First-principles data

Ca3(SeO3)2Cl2 (space group C2/m, no. 12) / r2SCAN, of the electrons alone, at long wavelengths / n 1.706 / birefringence δ 0.066
La3YSnSe3 (space group Pm-3m, no. 221) / r2SCAN+rVV10 / formation energy per atom -1.8 eV atom⁻¹